Calculated properties

| compound | space group | system | theory | remark | result |
|---|---|---|---|---|---|
| Si2GeP3 | - | 2D slab | PBEsol | - | calculated band gap 1.70 eV |
| TiNbO4 | Cmmm | (010)-oriented surface, 3.4 Å thick film | r²SCAN | - | density of states within about 0.2 eV of the Fermi level 0.374 states/eV per atom |
| diamond cubic silicon | - | (001)-oriented surface, 13.7 Å thick hydrogen-passivated film | PBE | - | electron affinity 3.90 eV |
| magnesium tantalate | Pmn21 | (010)-oriented surface, 11.0 Å thick film | PBEsol | - | surface energy 1.18 J/m2 |
| RuPtGeSi | P21 | (001)-oriented surface, 9.9 Å thick film | HSE06 | - | calculated band gap 0.00 eV |
| Ta2VC3 | P-3m1 | - | PBE | - | lattice constant a 3.115 Å; lattice constant c 7.530 Å |
| potassium lutetium tetrafluoride | R-3m | - | PBE | - | calculated band gap 6.53 eV |
| PtPdGe2 | Pmn21 | - | PBE | - | density of states within about 0.2 eV of the Fermi level 0.254 states/eV per atom |
| Mg5ZnS6 | C2/m | Mg(S)^{×} (next to 6 Mg), periodic cell with 24 atoms | LDA | doubtful | net spin moment of the cell 0.054 μB |
| FeNiB2 | Pmn21 | (100)-oriented surface, 7.7 Å thick film | RPBE | doubtful | density of states within about 0.2 eV of the Fermi level 0.513 states/eV per atom |
| Co2NiSi6 | P-3m1 | Ni(Si)^{×} (next to 1 Co and 3 Ni), supercell size: 36 atoms, reference: pure elements | SevenNet-l3i5 (machine-learned potential) | - | defect formation energy 0.29 eV |
| half-Heusler NiMnSb | - | (110)-oriented surface, 6.2 Å thick film | r²SCAN | - | net moment 1.34 μB/atom |
| LiSb | P4/mmm | - | TPSS | doubtful | density of states within about 0.4 eV of the Fermi level 0.334 states/eV per atom |
| Mn3W | Fm-3m | - | SevenNet-0 (machine-learned potential) | - | shear modulus (Hill average) 32.80 GPa; Young's modulus (Hill average) 93.93 GPa; highest zone-centre vibration of the computed cell 220.8 cm⁻¹; energy of mixing from W and Mn in the Im-3m structure -73.86 meV/atom; Poisson's ratio (Hill average) 0.432; longitudinal speed of sound in a polycrystal 4.849 km/s |
| MoReSn2S8 | P3m1 | neutral S vacancy (site 2 of 8), 36-atom cell, from the pure elements | PET-OMat-S (machine-learned potential) | doubtful: it includes the strain energy of another functional's geometry | defect formation energy 0.71 eV |
| KNaSe | F-43m | (110)-oriented surface, 7.7 Å thick film | HSE06@PBE | - | ionization energy 4.60 eV |